Computed values

r2SCAN0 run on AlGa₃NPAs₂ [Cm] finished: theoretical band gap E_g = 2.05 eV
r²SCAN run on La₂AgSi₂ [C2/m], (010) face, 4.4 Å film finished: electronic DOS in a window of about ±0.2 eV centered on the Fermi energy = 0.707 states/eV per atom
PET-OMat-S (machine-learned potential) run on NbCoAl [Pnma], (001) face, 10.9 Å film finished: γ_surf = 2.00 J/m2
r²SCAN run on IrSbTe [P2₁3], Si at the Sb position (Si(Sb)), 1 in 8 finished: lattice parameter along the a axis = 6.412 Å, mean distance between the dopant and its 4 nearest neighbours = 2.561 Å, ΔV/V (per-atom volumes) = -1.624 %
HSE run on Mg15CdRh8 [Imm2] finished: electronic DOS in a window of about ±0.4 eV centered on the Fermi energy = 0.280 states/eV per atom
rev-vdW-DF2 run on As2OSeS [C2/m] finished: theoretical band gap E_g = 0.89 eV
HSE run on ZrNb₂Si₂C₅ [P3m1], P at the Si position (P(Si)) (site 2 of 2), 1 in 8 finished: substitution energy E_sub = 1.19 eV
LDA run on CaNiSb2 [P4/nmm], (100) surface, 6.5 Å film finished: electronic DOS in a window of about ±0.2 eV centered on the Fermi energy = 0.770 states/eV per atom